Computed values

monoclinic As2TeS2 [Cm, monoclinic] by hybrid DFT (HSE06) -> computed least direct gap 1.46 eV, computed band gap with spin-orbit coupling 0.88 eV